- CdGa2 in P-3m1, point defect Zn_Ga, 1-in-18 replacement: PBEsol (remark: doubtful) density of states within about 0.4 eV of the Fermi energy 0.345 states/eV per atom